Calculated properties

r2SCAN+U+rVV10 gives tetragonal Cs2MnI5 (No. 123) a calculated SOC-corrected band gap of 0.00 eV.

DFT (r2SCAN) gives orthorhombic Ca2AuGeSi2 (No. 69) a calculated SOC-corrected band gap of 0.00 eV.

DFT (r2SCAN) predicts that Pd4BiSe (Imma) has a calculated SOC-corrected band gap of 0.00 eV.

DFT (r2SCAN) predicts that MgPtZn4 (F-43m) has a calculated SOC-corrected band gap of 0.00 eV.